Compound & Theory & Remark & ΔE‡ from the separately adsorbed reactants [eV] \\
\hline
NH$_3$* + O* -> NH$_2$* + OH* on Ru (10$\bar{1}$1) & rev-vdW-DF2 & this method missed its lab check & 0.96 \\
CHCC* + O* -> CCC* + OH* on Mo (111) & rev-vdW-DF2 & this method missed its lab check & 1.62 \\
the reaction cyclo[CH(O)CHCHCHCH]* + O* → cyclo[CCH(O)CHCHCH]* + OH* on Rh(211) & rev-vdW-DF2 & this method missed its lab check & 1.42 \\
step from cyclo[CCCHCHCHCH]* and O* (initial state) to cyclo[CCCCHCHCH]* and OH* (final state) on the Ir(111) facet & r2SCAN+rVV10//rev-vdW-DF2 & the same calculation in rev-vdW-DF2 missed its lab check & 1.69 \\